Simulation summary

When the reaction GeCl4 → GeCl3* + Cl* on 2×1-reconstructed Si(100) with both atoms of each dimer terminated by one H apiece (simulation cell cross-section 1.18 nm²) is calculated with r²SCAN+rVV10, the final-state (FS) bond length of the new Cl–Si bond is 2.08 Å and the final-state (FS) bond length of the new Ge–Si bond is 2.39 Å. We ran CCSD(T)//ωB97X-D3(BJ) on the dissociative (e,2e) reaction of gas-phase MoS yielding Mo⁺ and atomic S (remark: not checked against measurements; a large triples correction) and found that its thermodynamic energy threshold E_thr at 0 K is 10.81 eV. We ran ωB97M-V//PBE0-D3(BJ) on the gas-phase reaction Ba(OiPr)2 → BaH(OiPr) + Me2CO (remark: not checked against measurements) and found that its ΔrH(298 K) is 212.5 kJ/mol, its ΔG_rxn at 298 K and 1 bar is 159 kJ/mol, its ΔG_rxn at 500 K and 1 bar is 120 kJ/mol and its ΔG_rxn at 700 K and 1 bar is 81 kJ/mol. When N1 Ta1 (#187) (structure type WC, shear plane (10-11), shear direction [-12-10], other σ_ij = 0) is calculated with r2SCAN, the E_strain at shear strain γ = 1.4% is 1.6 meV per atom, the E_strain at shear strain γ = 3.5% is 9.8 meV per atom, the E_strain at shear strain γ = 7% is 39.4 meV per atom, the E_strain at shear strain γ = 10.5% is 87.2 meV per atom, the E_strain at shear strain γ = 14% is 149.6 meV per atom and the E_strain at shear strain γ = 17.5% is 220.5 meV per atom. We ran LAK on r²SCAN geometries on a Zn atom (bonded to 4 O; 2.62 Å from the defect) at interstitial H (charge +1; as a hydroxyl; nearest metals Zn at 2.5 Å, Zn at 2.5 Å, Zn at 2.5 Å, Zn at 2.6 Å and Zn at 2.7 Å) in amorphous oxide of In and Zn in the atomic ratio 1:3 (remark: such values missed their lab check; a learned potential made the glass; the sign means little, as η is near 1) and found that its electric quadrupole interaction constant C_Q(⁶⁷Zn) is 18.5 MHz. When a C DB backed by three Si atoms near the 4H-SiC(11-20)/SiO₂ interface (4H-SiC side, 0.9 Å from interface no. 2) is calculated with HSE06 (remark: one site in one model; this method failed its lab check), the vertical 0 → -1 trap level referenced to the VBM of 4H-SiC is 2.58 eV, the lattice relaxation energy following the vertical 0 → -1 transition is 0.64 eV, the vertical -1 → 0 trap level referenced to the VBM of 4H-SiC is 1.29 eV, the lattice relaxation energy following the vertical -1 → 0 transition is 0.64 eV and the mass-weighted distortion ΔQ (0/-1) is 1.4 amu^½ Å. We ran r²SCAN+rVV10 on Al-doped 180° (010) domain wall (Al on the Hf site) in the polar orthorhombic Pca2_1 phase of HfO₂ (sign-flipped tetragonal distortion, zero polar-layer shift, Pbca-like at the wall, q = -1, defect at x = 0, y = 0, z = 0 of the nonpolar parent cell, areal density 1/(53 Å²) on the wall, wall migration with oxygen passing through the plane of cations) (remark: not checked against measurements; uncorrected for its images' field, which can attract the wall) and found that its energy barrier for the domain wall to step through the defect in the easier direction is 0.683 eV, its energy barrier for the domain wall to step through the defect in the harder direction is 0.919 eV, its overall energy barrier for the domain wall to pass the defect, easier direction is 1.072 eV and its overall energy barrier for the domain wall to pass the defect, harder direction is 1.076 eV. When the gas-phase dissociative electron attachment e⁻ + SnCl4(NMe3) → SnCl3(NMe3) + Cl⁻ is calculated with PBE0-D3(BJ)//ωB97X-D3(BJ) (remark: not checked against measurements), the thermodynamic energy threshold E_thr at 0 K is -0.26 eV. We ran r²SCAN on r²SCAN+rVV10 geometries on an O atom (bonded to C; accepting 2 H bonds from O) of intact adsorbed CF3COOH on hydroxylated α-Al2O3(0001), with 15.3 bridging OH per nm² (coverage 0.73 per nm²) (remark: partly dissociated, with a bond stretched by over 18%) and found that its ground-state Bader charge of O is -1.21 e, its final-state Bader charge of O, including the core-hole charge is -0.68 e and its extra electrons in the adsorbate's Bader volumes with the core hole relative to the ground state (overestimate of charge transfer) is 0.11. When a B interstitial in beta-Si₃N₄ is calculated with HSE06 (remark: a lower state may be missing; the guest may have taken a host atom's site; this method missed its lab check on levels), the Franck–Condon shift for hole capture at charge 0 is 0.92 eV, the mean energy of the phonons coupled to hole capture by a centre of charge 0 is 69 meV, the lower-bound Huang-Rhys factor for capture of a hole by the defect with charge 0 is 13.4, the classical barrier height E_b for nonradiative h⁺ capture at q = 0 is 1.79 eV, the free-to-bound emission peak (radiative hole capture, initial q = 0) is 2.56 eV and the full width at half maximum of the emission band at room temperature for hole capture at charge 0 is 0.63 eV. We ran RPBE on TiN (Fm-3m) (under a constant hydrostatic tension of 2 GPa, in tension along [111], other stresses relaxed, stress and strain counted from the hydrostatic state) (remark: past the first instability in r2SCAN) and found that its true stress at 45% elongation is 92.8 GPa and its true stress at 47.5% elongation is 91.2 GPa. When the gas-phase EI fragmentation Si₂H₆ + e⁻ → [Si₂H₅]⁺ + H + 2e⁻ is calculated with r²SCAN-D4//ωB97X-D3(BJ) (remark: not checked against measurements), the thermodynamic energy threshold E_thr at 0 K is 11.43 eV. When aqueous [MoO3(C2H3NO2)]²⁻ (distorted trigonal bipyramidal, singlet, ligand bound by 1 O on N and 1 carbonyl O; ligand, in any protonation state: acetohydroxamate) is calculated with B3LYP-D4/C-PCM with no outer waters, the zero-point vibrational energy is 167.6 kJ/mol and the coordination number of Mo is 5. We ran ωB97M-V//ωB97X-D3(BJ) on gaseous AlMe(OtBu) (name: (tert-butoxo)(methyl)aluminium) (remark: not checked against measurements) and found that its vertical IP is 6.92 eV, its adiabatic ionization potential is 6.06 eV, its EA_vert is 0.80 eV, its adiabatic electron affinity (AEA) is 1.13 eV and its vertical detachment energy of the anion is 1.35 eV. We ran r2SCAN on 4H-SiC (P63mc) with P on 6.25% of the C sites (3.0×10²¹ cm⁻³) (periodic array of neutral dopants, site beside 4 Si (hexagonal), at the undoped r2SCAN lattice, site symmetry 3m) (remark: not checked against measurements; another form is close in energy, and other methods may prefer it) and found that its linear lattice strain per unit dopant concentration is 4.14 Å3 and its calculated shift in band-gap energy when only the dopants' lattice strain is included is -0.009 eV. When Si2 Zr1 (#63) (no deviation from stoichiometry) is calculated with RPBE + transition-state theory with r²SCAN vibrations (remark: the same calculation in r2SCAN missed its lab check on diffusion in compounds; a lower path may exist), the activation energy for net-transport (not tracer) diffusion of Zr along the b axis at 300 °C is 6.28 eV, the lg D of Zr parallel to b at 100 °C, mass-transport diffusivity rather than tracer diffusivity, D in cm² s⁻¹ is -83.4, the lg D of Zr parallel to b at 300 °C, mass-transport diffusivity rather than tracer diffusivity, D in cm² s⁻¹ is -53.7 and the lg D of Zr parallel to b at 400 °C, mass-transport diffusivity rather than tracer diffusivity, D in cm² s⁻¹ is -45.5. When the reaction CH3N(C)CH3* → N(CH3)2* + C* on Al/Rh-terminated RhAl(110) is calculated with r²SCAN+rVV10//rev-vdW-DF2 (remark: not checked against measurements), the reaction energy E_rxn, non-interacting separate adsorbates is 1.37 eV. When Bi on Ga's site in free-standing monolayer GaS is calculated with r²SCAN+rVV10 (remark: such values missed their lab check), the (0/-) acceptor level above the valence band is 2.54 eV, the (0/-) acceptor level below the conduction band is 0.27 eV, the (0/-1) charge transition level relative to the vacuum level is -3.96 eV, the (-/2-) double acceptor level above the valence band is 3.25 eV, the (-/2-) double acceptor level below the conduction band is -0.44 eV and the (-1/-2) charge transition level relative to the vacuum level is -3.25 eV. When a Si atom (bonded to 3 C and Cl) of intact adsorbed SiMe3Cl on p(2×2)-O/Ir(111) (0.25 ML, fcc hollow) (coverage 0.98 × 10¹⁴ cm⁻²) is calculated with RPBE ΔSCF on r²SCAN+rVV10 geometries (remark: its lab check passed, but had no case like this; at best metastable, as a reacted form is lower), the Si 2p3/2 binding energy (referenced to the Fermi level, calibrated to one measured line) is 100.90 eV. We ran PBEsol ΔSCF on r²SCAN+rVV10 geometries on a C atom (bonded to 3 H and C) of intact adsorbed EtI on OH-terminated m-HfO₂(-111) (terminal OH: 2.3 nm⁻², bridging OH: 2.3 nm⁻²) (coverage 0.76 × 10¹⁴ cm⁻²) (remark: not checked against measurements) and found that its core-level C 1s binding-energy shift (relative to C bonded to 3 H and C in gaseous EtI) is -1.00 eV. When a suspended (10-10)-oriented film, 0.84 nm in thickness, of Mo1 P1 (#187) (6-atomic-layer slab, asymmetric termination, ordered F adsorption on the P-terminated top side at a coverage of 9.7 × 10¹⁴ atoms/cm²) is calculated with r2SCAN (remark: not checked against measurements), the [E(slab + n F) − E(slab) − (n/2) E(F₂)]/n without ZPE is -3.36 eV. When gaseous Ir(OH) (name: hydroxoiridium) is calculated with ωB97X-D3(BJ), the ZPVE is 0.337 eV. When one HF molecule in densified non-crystalline SiO₂ (most stable site in a single supercell, center 2.6 Å from the nearest unperturbed host atom, shortest guest–host distance d(H–O) = 1.85 Å, static) is calculated with r²SCAN+rVV10 (remark: the glass is a bond-switching model), the highest harmonic normal-mode frequency of the gas species with the glass network fixed is 3750 1/cm, the ω_harm of the guest (2nd highest mode, fixed host) is 570 1/cm, the 3rd highest harmonic normal-mode frequency of the gas species with the glass network fixed is 480 1/cm, the guest harm. vib. freq. (4th highest, glass fixed) is 190 1/cm, the guest harm. vib. freq. (5th highest, glass fixed) is 140 1/cm and the guest harm. vib. freq. (6th highest, glass fixed) is 70 1/cm. We ran scalar-relativistic ωB97M-V on the gallium–tin neutral-atom pair in isolation (lowest state found, classical two-body scattering using the repulsive portion of V(R), COM collision energy) (remark: not checked against measurements) and found that its transport cross section at 100 eV is 4.48 Å², its transport cross section at 300 eV is 2.89 Å², its transport cross section at 1000 eV is 1.60 Å² and its transport cross section at 3000 eV is 0.839 Å². We ran r²SCAN+rVV10 on free-standing GeO₂ in the rutile structure (P42/mnm, (100) slab, thickness = 5 cation layers) (before adsorption) (remark: not checked against measurements) and found that its mean cation–anion bond length in cation layer 1 (numbered from the surface, average of the two faces) is 1.861 Å, its mean cation–anion bond length in cation layer 2 (numbered from the surface, average of the two faces) is 1.885 Å and its mean cation–anion bond length in cation layer 3 (numbered from the surface, average of the two faces) is 1.889 Å. When an O atom (neighbours Ga at 1.83 Å (which has 4 O), Zn at 1.96 Å (5 O), In at 2.07 Å (6 O); 2.33 Å from the defect) at an O vacancy (charge +1; the missing O was bonded to 2 Ga and 1 Zn; nearest metals Ga at 1.5 Å, Ga at 1.6 Å, Zn at 3.0 Å, Zn at 3.1 Å and Zn at 3.5 Å) in non-crystalline In–Ga–Zn oxide with [In]:[Ga]:[Zn] = 1:3:6 is calculated with r2SCAN (remark: not checked against measurements; a learned potential made the glass; this form is never the stable one in HSE06), the ¹⁷O isotropic hfcc is -48.8 MHz, the ¹⁷O hyperfine principal value (smallest in magnitude) is -38.5 MHz, the intermediate-magnitude principal value of the ¹⁷O hyperfine tensor is -38.8 MHz and the ¹⁷O hyperfine tensor eigenvalue of greatest magnitude is -69.2 MHz. We ran PBE0-D3(BJ) on the gas-phase reaction Ru(PhEt)(chd) → Ru(PhEt) + chd (PhEt: ethylbenzene, chd: 1,3-cyclohexadiene) (remark: not checked against measurements) and found that its heat of reaction, ΔH, at 298 K is 346.3 kJ/mol and its reaction entropy at 298 K and 1 bar is 216 J/(mol K). We ran PBEsol + defect scattering theory on Si1 Y1 (#63) (remark: not checked against measurements; this defect holds the excess only below a site fraction of about 2e-15 at 400 °C) and found that its residual resistivity per at.% excess Si in the dilute limit, with Y vacancies as the compensating defect is 109 μΩ·cm. When the elementary step CH₂CHCH₂* + O* → CH₂CCH₂* + OH* on Mo(321) is calculated with RPBE//rev-vdW-DF2 (remark: not checked against measurements), the reaction energy E_rxn, non-interacting separate adsorbates is 0.91 eV. We ran HSE06 ΔSCF on r²SCAN+rVV10 geometries on a surface Ga atom (bonded to H and 3 O; 1.8 Å below the adsorbate-free surface's top heavy atom) beside reacted SiH4 (split into SiH3 (on O) and H (on Ga)) on bare a-InGaZnO₄ (coverage 0.86 × 10¹⁴ cm⁻²) (remark: its lab check passed, but had no case like this; one small patch, and a learned potential made the glass; other products may be lower) and found that its Ga 2p3/2 core-level shift with respect to the substrate line is -0.06 eV. When a 4-atom Mo cluster on Al(111) (lowest form found, unreacted with the surface) is calculated with PBEsol (remark: the same calculation in r2SCAN+rVV10 missed its lab check; rests on an intact structure that is metastable against reacting with the surface), the energy gain per atom on clustering of isolated adatoms (positive if clustering is favourable) is 1.51 eV, the energy required to detach a single atom from the cluster onto the bare surface as an isolated adatom is 1.82 eV, the formation energy per atom relative to the bulk metal is 1.96 eV, the energy released per atom on forming the adsorbed cluster from free gas-phase atoms (positive if exothermic) is 5.16 eV and the energy cost of dividing into two surface-bound clusters with 2 and 2 atoms is 1.88 eV. When the hydroxylated (010) face of beta-Ga₂O₃, originally bearing 5.8 terminal and 5.8 bridging OH per square nanometer, of which 8.7 per square nanometer are replaced by bromine (1.37 nm^2 surface supercell) is calculated with r²SCAN+rVV10 (remark: a rebuilt layer, which a real surface needn't reach), the valence-band maximum (VBM) of the upper half-slab on the absolute vacuum scale is -7.56 eV and the E_CBM − E_vac for the slab's top half is -5.24 eV.